{"formula": "amorphous In-Zn oxide (In:Zn = 2:1)", "case": "O atom (bonded to 4 In; 3.39 Å from the defect) at an O vacancy (charge +2; the missing O was bonded to 3 In and 1 Zn; nearest metals In at 2.0 Å, Zn at 2.4 Å, In at 2.5 Å, In at 2.6 Å and Zn at 3.2 Å)", "xc": "LAK on r2SCAN geometries", "remark": "such values missed their lab check; a learned potential made the glass; the sign means little, as η is near 1", "quadrupole coupling C_Q of ¹⁷O [MHz]": 1.68}
{"formula": "amorphous oxide of Ga and Zn in the atomic ratio 2:1", "case": "O atom (bonded to 2 Ga and 1 Zn; 3.24 Å from the defect) at an O vacancy with one H 3.6 Å away (charge -1; as H on metal; the missing O was bonded to 2 Ga and 1 Zn; the metals nearest to the vacant site are Ga at 1.5 Å, Ga at 1.6 Å, Zn at 2.1 Å, Ga at 3.2 Å and Ga at 3.2 Å)", "xc": "LAK on r2SCAN geometries", "remark": "such values missed their lab check; a learned potential made the glass; metals trap two of the electrons; includes a lasting rearrangement of the glass", "quadrupole coupling C_Q of ¹⁷O [MHz]": 4.97}
{"formula": "amorphous oxide of In and Zn in the atomic ratio 1:3", "case": "O atom (bonded to 1 In and 3 Zn; 3.42 Å from the defect) at an O vacancy (charge +2; the missing O was bonded to 2 In and 1 Zn; nearest metals In at 2.4 Å, In at 2.4 Å, Zn at 2.7 Å, Zn at 3.0 Å and Zn at 3.4 Å)", "xc": "LAK on r2SCAN geometries", "remark": "such values missed their lab check; a learned potential made the glass", "quadrupole coupling C_Q of ¹⁷O [MHz]": 2.41}
{"formula": "non-crystalline Ga2O3", "case": "O atom (bonded to 3 Ga at 1.83 to 1.93 Å), defect-free, quenched sample 6", "xc": "LAK on r2SCAN geometries", "remark": "such values missed their lab check; a learned potential made the glass", "quadrupole coupling C_Q of ¹⁷O [MHz]": 5.26}
{"formula": "amorphous 1:4:1 indium-gallium-zinc oxide", "case": "O atom (bonded to 2 In, 1 Ga and 1 Zn; 3.22 Å from the defect) at an O vacancy (charge +2; the missing O was bonded to 1 In, 2 Ga and 1 Zn; nearest metals In at 2.4 Å, Ga at 2.5 Å, Zn at 2.7 Å, Ga at 2.8 Å and Zn at 3.2 Å)", "xc": "HSE06 on r2SCAN geometries", "remark": "such values missed their lab check; a learned potential made the glass; includes a lasting rearrangement of the glass", "quadrupole coupling C_Q of ¹⁷O [MHz]": 2.01}
{"formula": "amorphous In-Ga-Zn oxide (In:Ga:Zn = 3:2:1)", "case": "O atom (bonded to 1 Ga and 2 Zn at 1.84 to 1.97 Å), defect-free, quenched sample 8", "xc": "r2SCAN with semicore states", "remark": "such values missed their lab check; a learned potential made the glass", "quadrupole coupling C_Q of ¹⁷O [MHz]": -4.39}
{"formula": "amorphous In-Ga-Zn oxide (In:Ga:Zn = 3:1:1)", "case": "O atom (bonded to 4 In; 3.77 Å from the defect) at an O vacancy holding two H (charge +2; as one H on metal and a hydroxyl; the missing O was bonded to 4 In; nearest metals In at 2.1 Å, In at 2.5 Å, In at 2.6 Å, In at 3.1 Å and In at 3.7 Å)", "xc": "HSE06 on r2SCAN geometries", "remark": "such values missed their lab check; a learned potential made the glass", "quadrupole coupling C_Q of ¹⁷O [MHz]": -1.50}
{"formula": "amorphous oxide of Ga and Zn in the atomic ratio 5:1", "case": "O atom (bonded to 3 Ga at 1.86 to 1.91 Å) (the lower in coupling of 2 such), defect-free, quenched sample 3", "xc": "r2SCAN with semicore states", "remark": "such values missed their lab check; a learned potential made the glass", "quadrupole coupling C_Q of ¹⁷O [MHz]": 5.73}